Computed values

According to DFT-PBEsol, Pb6S3SeTe2 [Cm] has an atomic volume of 34.8 Å³ per atom. At the DFT-HSE06 level, AuCoO2 [P63/mmc, hexagonal] (uniaxially strained by -2.25% along [0001]) shows an atomic volume of 10.8 Å³ per atom.